Al4SbPAs2 [Pm] | PBEsol | minimum first-shell distance around As: 2.451 Å | distance from arsenic to the furthest atom in its first coordination sphere: 2.508 Å
Ga2PAs [Cm] | PBE | minimum first-shell distance around As: 2.466 Å | distance from arsenic to the furthest atom in its first coordination sphere: 2.486 Å
TaNb3As2P2 [No. 8] | PBE | minimum first-shell distance around As: 2.614 Å | distance from arsenic to the furthest atom in its first coordination sphere: 2.646 Å
CaBAs [C2/m] | r2SCAN | minimum first-shell distance around As: 2.487 Å | distance from arsenic to the furthest atom in its first coordination sphere: 2.713 Å